DFT-r2SCAN gives near-interface oxygen vacancy in a-SiO₂/a-InGaZnO₄, structural model 2 (0.4 Å into the a-SiO₂ from interface 1) (remark: one site in one model; one charge is only metastable; includes a wider rearrangement of the stack; the same calculation in HSE06 missed its lab check) a transition level above valence band of amorphous InGaZnO4 (0/-1) of 3.55 eV and a transition level above valence band of amorphous InGaZnO4 (0/-2) of 3.04 eV.